{"compound": "rhombohedral Fe₂Co₄InSi", "space_group": "#166", "method": "PBE", "a [Å]": 4.083, "unit cell dimension c [Å]": 20.38, "mass per unit volume [g/cc]": 8.301, "mean NN distance [Å]": 2.393}
{"compound": "rhombohedral Sc₂In₂Al₃N₇", "space_group": "#160", "system": "+1.5% biaxial strain in the (0001) plane", "method": "PBEsol", "electron band mass [m₀]": 0.53}
{"compound": "orthorhombic HfTiOs₂As₂", "space_group": "#38", "system": "+0.5% biaxial strain in the (100) plane", "method": "LDA", "atomic volume [Å³/atom]": 15}
{"compound": "CaF2-type NiSi₂", "method": "PBE", "remark": "without LO-TO splitting", "highest-frequency Γ mode without LO–TO splitting [1/cm]": 312}